Computed values

r2SCAN predicts that InSbSe3 (Cmc2_1) has a r2SCAN high-frequency relative permittivity of 11.79.
r2SCAN predicts that Ca5CePd6 (Cmmm) has a max. atomic moment of 0.82 μ_B, a saturation magnetisation μ_0M_s of 0.04 T, a modulus of the electron spin polarization P(EF) of 40 % and an energy advantage of parallel spin alignment over the best alternative arrangement of 5 meV per magnetic atom.
a search for hops corrected in HSE06 (with a learned potential, which alone relaxed some or all structures) gives Co3Ga4(PO4)6 (P-1) (ion: Cu, by: interstitial, directions: 1) a HSE06 migration barrier of interstitial Cu along the lowest-energy path of 1.848 eV.
r2SCAN gives LuThIr4 (F-43m) a magnetization M of 0.00 μ_B/atom.
r2SCAN gives ScHf5N3 (C2/m) (remark: 50% if the elements aren't told apart) an area fraction of the dominant facet family in the Wulff shape of 23 %.
r2SCAN gives W2Mo3Si3 (Ibam) a magnetization M of 0.00 μ_B/atom.
r2SCAN+rVV10 predicts that Nb2PtAl3 (P6_3/mmc) has a cell volume per atom of 15.5 A^3/atom.
r2SCAN predicts that an interstitial H atom (H_{i}) in Pd16B3 (C2/c) has a binding energy Eb of one inserted H atom of 0.13 eV, a change in cell volume induced by one extra hydrogen atom of 3.8 Å³ and a net spin moment change of the simulation cell after inserting one hydrogen atom of 0.00 μ_B.